Calculated properties

According to DFT-r2SCAN, the (10-10) surface of LaPd2In in P63/mmc (4.0 Å film) (remark: doubtful: it includes the strain energy of another functional's geometry) has a specific surface energy of 1.32 J/m^2. According to DFT-PBEsol, the (11-20) surface of BAlAsBi in R3m (5.9 Å film) has a specific surface energy of 0.62 J/m^2. At the r²SCAN+rVV10 level, the (0 1 0) facet of HfCoNiSi2 (hafnium cobalt nickel silicide) in C2/m (5.5 Å thick layer) (remark: doubtful: it includes the strain energy of another functional's geometry) shows a specific surface energy of 2.82 J/m^2. According to DFT-PBE, the (1 1 0) fergusonite NbO4Y surface (9.6 Å thick layer) has a specific surface energy of 1.00 J/m^2.